Simulation summary

[PBE0-D3(BJ)//ωB97X-D3(BJ)] the gas-phase insertion BCl3 + SiHCl → BCl2SiHCl2: reaction enthalpy at 298 K = -203.3 kJ/mol
[optB86b-vdW on r2SCAN geometries] C1 N1 Ti2 (I41/amd, No. 141), Sn_N, ordered phase of the alloy (remark: not checked against measurements): solution energy (against bulk Sn and N2) = 9.99 eV
[HSE06 ΔSCF on r2SCAN geometries] amorphous In-Zn oxide (In:Zn = 5:1), O atom (neighbours In at 2.08 Å (which has 5 O), In at 2.14 Å (5 O), In at 2.17 Å (5 O); 3.99 Å from the defect) at interstitial H (charge -1; as H on metal; nearest metals In at 1.9 Å, In at 2.0 Å, Zn at 2.7 Å, In at 2.9 Å and In at 3.5 Å) (remark: not checked against measurements; a learned potential made the glass; usually not the lowest form at this charge; includes a lasting rearrangement of the glass; without the cell's charged background, about 0.2 eV higher per unit of positive charge): core-level O 1s binding-energy shift (relative to its element's mean in the defect-free film) = -0.34 eV
[LAK on r2SCAN geometries] Ga-Zn-O in the amorphous phase (Ga:Zn at. ratio 2:1), O atom (bonded to 2 Ga and 1 Zn; to 2 Ga without the defect; 3.38 Å from the defect) at an O vacancy (charge +2; the missing O was bonded to 2 Ga and 1 Zn; nearest metals Ga at 2.0 Å, Ga at 2.4 Å, Zn at 2.9 Å, Ga at 3.0 Å and Zn at 3.7 Å) (remark: such values missed their lab check; a learned potential made the glass; includes a lasting rearrangement of the glass): quadrupole coupling C_Q of ¹⁷O = 3.89 MHz
[r2SCAN on HSE06 geometries] wurtzite ZnO (P63mc), Rh on Zn's site, charge +2, spin 1/2, about Cs symmetry, nucleus: Zn with 4 O at 1.92 to 2.09 Å, 3.0 Å from the atom with the most spin, mean of 2 alike: quadrupole coupling eQVzz/h of ⁶⁷Zn = 30.7 MHz, net spin on the atom (in its Voronoi cell) = -0.001 electrons
[HSE06 on r2SCAN geometries] amorphous In-Ga-Zn-O (In:Ga:Zn = 1:4:1), Zn atom (bonded to 4 O; to 5 O without the defect; 2.62 Å from the defect) at interstitial H (charge -1; as H on metal; nearest metals In at 1.9 Å, Ga at 1.9 Å, Zn at 2.6 Å, Ga at 2.8 Å and Zn at 3.1 Å) (remark: such values missed their lab check; a learned potential made the glass; usually not the lowest form at this charge; includes a lasting rearrangement of the glass; the sign means little, as η is near 1): quadrupole coupling C_Q of ⁶⁷Zn = -29.8 MHz
[ωB97M-V/SMD//B3LYP-D4 with 12 explicit outer waters] [Ni(NH3)4(H2O)2]3+ (solvent: water), octahedrally coordinated, doublet spin state: total intrinsic atomic orbital charge on the outer waters = 0.51 e
[RPBE ΔSCF on r2SCAN+rVV10 geometries] adsorbate-free Ir (111) facet, surface Ir atom (bonded to 9 Ir, and to F of the adsorbate; level with the adsorbate-free surface's top heavy atom; Ir-Ir 2.65 to 2.77 Å, Ir-adsorbate F 2.20 Å; one of 2 alike) beside the adsorbed product of the step WF6 → WF5* + F*, adsorbate coverage of 0.98 per nm² (remark: its lab check passed, but had no case like this; the product may have lower forms): core-level Ir 4f7/2 binding energy (from the Fermi level, calibrated to one measured line) = 60.54 eV, core-level Ir 4f7/2 binding-energy shift (relative to the substrate's own line) = -0.27 eV
[optB88-vdW//rev-vdW-DF2] conversion of adsorbed N2H4 to adsorbed NH2NH plus adsorbed hydrogen on Ru(10-15) covered beforehand by 1.2 DMPD per nm², 1.69 nm² cell, dmpd: 2,4-dimethylpentadienyl (remark: not checked against measurements): reaction energy (each species adsorbed separately) = -0.58 eV
[PBEsol on r2SCAN geometries] rhodium aluminide (RhAl) (Pm-3m, No. 221), vacancy-mediated scandium diffusion, Al-substitutional, in a pair with V_Al, rich limits at Δμi = 0 or zero vacancy formation energy, whichever is reached first, without other compounds (remark: the same calculation in r2SCAN missed its lab check; diffusion in real samples may be far faster): activation energy of diffusion with equilibrium vacancies (Rh-rich) = 2.24 eV, activation energy of diffusion with equilibrium vacancies (Al-rich) = 4.18 eV
[DD-r2SCAN] HfZrO4 (Pc), Sb on Hf's site, net spin 1 μB at charge 0 and 0 μB at charge -1 (remark: one charge is never the lowest (negative U); the host also self-traps holes; such values missed their lab check): vertical emission energy if radiative (hole capture at charge -1) = 2.14 eV, vertical photoionization energy (hole release from charge 0) = 4.60 eV
[ωB97M-V//ωB97X-D3(BJ)] the gas-phase dissociation Sn(iPr)(NMe2)3⁺ → Sn(iPr)(NMe2)2 + NMe2⁺ (rearranged) (remark: not checked against measurements): dissociation energy at 0 K = 1.35 eV